Computed values

Ga1 In1 Se2, two-dimensional (2D) nanosheet, -0.8% uniaxial strain in its plane, at right angles to a shortest lattice vector
functional: LDA
remark: doubtful
conduction band minimum below the vacuum level: 4.76 eV

Sr2PbTi3O9 [P4/mmm], at 16 GPa
functional: HSE06
calculated direct gap E_g,dir: 3.317 eV

As1 C2 Cl1 Fe4 [P-6m2, #187]
functional: PBEsol
electronic DOS in a window of about ±0.2 eV centered on the Fermi energy: 0.708 states/eV per atom
spin polarisation near the Fermi level: -44.23 %
largest atomic spin magnetic moment: 1.119 Bohr magnetons

LuAlO3 [P63/mmc], -0.5% biaxial strain in the (10-10) plane
functional: PET-OMAD-S (machine-learned potential)
strain energy E_s: 0.675 meV/atom
mean in-plane stress (negative in compression): -1.878 GPa